Calculated properties

Within mBEEF, BaTa₂O₆ (P4/mmm) is found to have an energy of formation of -3.18 eV/atom. Zr4Au (I4/mmm) was studied in MACE-MPA-0 (machine-learned potential), where its elastic constant C44 equals 57.82 GPa, its Poisson's ratio (Hill average) equals 0.368, its longitudinal speed of sound in a polycrystal equals 4.225 km/s, its transverse speed of sound in a polycrystal equals 1.930 km/s and its elastic Debye temperature equals 231.1 K. Within PET-OMat-S+D3(BJ) (machine-learned potential), MgBiSbF₁₂ (P1) (+3% biaxial strain in the (001) plane, other dimensions held) is found to have an energy relative to the unstrained cell of 4.323 meV/atom and a mean in-plane stress, positive in tension of 1.509 GPa. Sr₂PtO₄ (Cmmm) was studied in MACE-MPA-0 (machine-learned potential), where its volume equals 17.0 Å³/atom. Ba₃Br₂Cl₄ (Amm2) was studied in TASK (remark: doubtful), where its hole mass (harmonic mean over directions) equals 1.602 m_e. Within DFT (r2SCAN), Zr₃CoNi₂Al₃ (P-62m) is found to have a lattice constant a of 6.822 Å, a lattice constant c of 3.521 Å, a density of 6.214 g/cm³ and a mean distance to the nearest neighbour of 2.569 Å. Within DFT (PBEsol), SnGeSi (P3m1) is found to have a lowest optical phonon at the zone centre (negative if imaginary) of 43.22 cm⁻¹. Within DD-RSH-CAM, CdI2-type VI₂ (P-3m1) (+3% uniaxial strain along [1-100], other dimensions held) is found to have a calculated band gap of 4.98 eV.